DFT results

According to PBEsol, Sn substituting for Ga in Cu2InGaO4 in P-3m1 (1 in 4) has a substitutional energy of 1.26 eV. According to PBE+D4, a neutral Cu vacancy in Cu (27-atom cell) has a DOS near E_F (about ±0.4 eV) of 0.267 states/eV per atom. At the PBEsol level, a (0001)-oriented hexagonal Li2AgP surface in P63/mmc, No. 194 (15.2 Å film) shows a vacuum work function of 2.00 eV. At the SevenNet-l3i5 (machine-learned potential) level, monoclinic Al5GaPN5 in Cm, No. 8 shows a polycrystalline P-wave velocity of 8.623 km/s, a v_t (polycrystal) of 4.656 km/s and an elastic-constant Debye temperature T_D of 675.1 K.